At the r2SCAN meta-GGA level, tetragonal BaPdAuGa2 (P4/nmm) shows a resistivity–mean free path product along the worst axis of 40.2 ×10⁻¹⁶ Ω m².

According to r2SCAN meta-GGA, LaNi2Zn10 (Fmmm) has a resistivity–mean free path product along the worst axis of 16.0 ×10⁻¹⁶ Ω m².

At the r2SCAN meta-GGA level, tetragonal Zr5Pd4Zn (P4/mmm) shows a resistivity–mean free path product along the worst axis of 16.2 ×10⁻¹⁶ Ω m².

According to r2SCAN meta-GGA, tetragonal EuCuGa3 (I4mm) has a resistivity–mean free path product along the worst axis of 14.4 ×10⁻¹⁶ Ω m².

According to r2SCAN meta-GGA, rhombohedral La3Ni8Ga (R3m) has a resistivity–mean free path product along the worst axis of 36.9 ×10⁻¹⁶ Ω m².

At the r2SCAN meta-GGA level, tetragonal La2Pd2Zn (P4/mbm) shows a resistivity–mean free path product along the worst axis of 21.2 ×10⁻¹⁶ Ω m².

According to r2SCAN+U, monoclinic Li2V6O13 (C2/m) has a resistivity–mean free path product along the worst axis of 878 ×10⁻¹⁶ Ω m² and a spin polarization P of the electric current of 100 %.

According to r2SCAN meta-GGA, tetragonal ThNiAl4Si2 (P4/mmm) has a resistivity–mean free path product along the worst axis of 17.4 ×10⁻¹⁶ Ω m².

At the r2SCAN meta-GGA level, tetragonal Sr2Zn3Ga4Sn (P-4m2) shows a resistivity–mean free path product along the worst axis of 56.4 ×10⁻¹⁶ Ω m².

According to r2SCAN meta-GGA, orthorhombic Ag3Al (Imm2) has a resistivity–mean free path product along the worst axis of 12.7 ×10⁻¹⁶ Ω m².

According to r2SCAN meta-GGA, tetragonal La2PdAu3As4 (P-4m2) has a resistivity–mean free path product along the worst axis of 69.4 ×10⁻¹⁶ Ω m².

According to r2SCAN meta-GGA, orthorhombic TbRhGe2 (Immm) has a resistivity–mean free path product along the worst axis of 68.8 ×10⁻¹⁶ Ω m².

According to r2SCAN meta-GGA, ErCoIn5 (P4/mmm) has a resistivity–mean free path product along the worst axis of 27.7 ×10⁻¹⁶ Ω m².

According to r2SCAN meta-GGA, trigonal Pt3Cu2Zn (P-3m1) has a resistivity–mean free path product along the worst axis of 13.9 ×10⁻¹⁶ Ω m².

At the r2SCAN meta-GGA level, MgZr2Nb (C2/m) shows a resistivity–mean free path product along the worst axis of 16.1 ×10⁻¹⁶ Ω m².

At the r2SCAN+rVV10 level, La3GeN (P4/mbm) shows a resistivity–mean free path product along the worst axis of 24.7 ×10⁻¹⁶ Ω m² and a spin polarization P of the electric current of -2 %.

At the r2SCAN meta-GGA level, PtZnGa2 (Cmcm) shows a resistivity–mean free path product along the worst axis of 18.9 ×10⁻¹⁶ Ω m².

According to r2SCAN+U+rVV10, trigonal RbCaMn2Br8 (P-3) has a resistivity–mean free path product along the worst axis of 93.7 ×10⁻¹⁶ Ω m² and a spin polarization P of the electric current of 100 %.

At the r2SCAN meta-GGA level, orthorhombic Rh2InP (Pmmn) shows a resistivity–mean free path product along the worst axis of 22.1 ×10⁻¹⁶ Ω m².

According to r2SCAN meta-GGA, La2Ni3AlSi4 (P-4m2) has a resistivity–mean free path product along the worst axis of 46.9 ×10⁻¹⁶ Ω m².

At the r2SCAN meta-GGA level, orthorhombic ZrIrPtCu (Pmmm) shows a resistivity–mean free path product along the worst axis of 32.0 ×10⁻¹⁶ Ω m².

At the r2SCAN meta-GGA level, tetragonal ZrTiPd14 (P4/mmm) shows a resistivity–mean free path product along the worst axis of 14.2 ×10⁻¹⁶ Ω m².

According to r2SCAN meta-GGA, tetragonal Rh2InGa2 (P4/mbm) has a resistivity–mean free path product along the worst axis of 25.6 ×10⁻¹⁶ Ω m².

According to r2SCAN meta-GGA, tetragonal SrMgAgAu2 (I-4m2) has a resistivity–mean free path product along the worst axis of 16.7 ×10⁻¹⁶ Ω m².